Simulation summary

## tetragonal Cl4INb (No. 79)
r2SCAN+rVV10 results
crystal density: 3.13 g/cm^3
signed distance to the hull of all other phases (positive above): 56 meV/atom
E_coh per atom: 3.56 eV atom⁻¹